Calculations on AuAl2 (space group Fm-3m) with RPBE on rescaled r2SCAN geometries (remark: not checked against measurements) yield a bulk ballistic G/A along [100] (T = 300 K) of 0.727 ×10¹⁵ S/m².
Calculations on Ni (space group Fm-3m) with DFT (PBEsol) (remark: not checked against measurements) yield a bulk ballistic G/A along [10-1] (T = 300 K) of 1.90 ×10¹⁵ S/m².
Calculations on Ru2Al3 (space group I4/mmm) with RPBE on rescaled r2SCAN geometries (remark: not checked against measurements) yield a bulk ballistic G/A along [110] (T = 300 K) of 0.501 ×10¹⁵ S/m².
With r2SCAN meta-GGA, we obtain for TaN (space group Fm-3m) (remark: not checked against measurements) a bulk ballistic G/A along [10-1] (T = 300 K) of 1.65 ×10¹⁵ S/m².